| crystal | case | theory | remark | reactive adsorption energy from the gas (negative if exothermic) [eV] |
|---|---|---|---|---|
| GaMe3 adsorbed on Si0.5Ge0.5(100)-(2×1), with one Cl on each dimer atom | coverage 0.82 per nm², reacted: split into GaC2H6Cl (with Cl from the surface, on Cl) and CH3 (on Ge), 1 Ga-C bond opened | HSE06-D3//r2SCAN+rVV10 | not checked against measurements; one random arrangement of the alloy; other products may be lower | -1.36 |
| AlCl3 adsorbed on the hydroxylated monoclinic HfO2 (001) surface (7.6 bridging OH/nm²) | coverage 0.95 per nm², reacted: split into AlCl2 (on Hf and O) and Cl (on Hf), 1 Al-Cl bond opened | RPBE-D3//r2SCAN+rVV10 | not checked against measurements; counts from the monomer, though the vapour can be largely dimers; other products may be lower | -2.52 |
| SiMe3(NMe2) adsorbed on bare AlN(10-10) | coverage 1.08 per nm², reacted: split into SiC4H12N (on Al and N) and CH3 (on Al), 1 Si-C bond opened | HSE06-D3//r2SCAN+rVV10 | not checked against measurements; other products may be lower | -4.09 |
| O3 on the 0.5 ML threefold-O (2×1) precovered W(110) surface | coverage 0.88 per nm², reacted: split into 3 × O (on W), 2 O-O bonds opened | vdW-DF2 | not checked against measurements | -12.21 |
| AlMe2Cl adsorbed on bare amorphous InGaZnO4 | coverage 0.86 per nm², reacted: split into AlCH3Cl (on O) and CH3 (on O), 1 Al-C bond opened | rev-vdW-DF2//r2SCAN+rVV10 | not checked against measurements; one small patch, and a learned potential made the glass; counts from the monomer, though the vapour can be largely dimers; other products may be lower | -3.60 |
| SiF4 on low-cristobalite SiO2(101) with OSiMe3 and OH densities of 2.4 and 2.4 per nm², respectively | coverage 0.61 per nm², reacted: split into SiCH3F3 (with CH3 from the surface, unbound) and F (on Si), 1 Si-F bond opened | RPBE-D3//r2SCAN+rVV10 | not checked against measurements; one of several forms of this termination; other products may be lower | -0.86 |
| PH3 adsorbed on Ir(111)-(2×2)-O with 0.25 ML O in fcc hollows | coverage 0.98 per nm², reacted: split into PH (on Ir and O), OH (with O from the surface, unbound) and H (on Ir), 2 P-H bonds opened | r2SCAN+rVV10 | not checked against measurements; other products may be lower | -3.59 |
| atomic N adsorbed on hydroxylated β-Ga2O3(010), with 5.8 terminal OH and 5.8 bridging OH per nm² | coverage 0.73 per nm², reacted: NOH (with OH from the surface, on Ga) | RPBE-D3//r2SCAN+rVV10 | not checked against measurements; other products may be lower | -1.95 |